Computed values

- Ra2AuO3, film, in (001) orientation,, slab thickness of about 13 Å, surface indexed in the ordered cell: DFT-HSE06 electronic DOS in a window of about ±0.2 eV centered on the Fermi energy 0.059 states/eV per atom
- Ta2VFe3 [R-3m], neutral antisite vanadium on the Fe sublattice, 24-atom supercell, referenced to the pure elements: r2SCAN+rVV10 (remark: doubtful) E_f -0.08 eV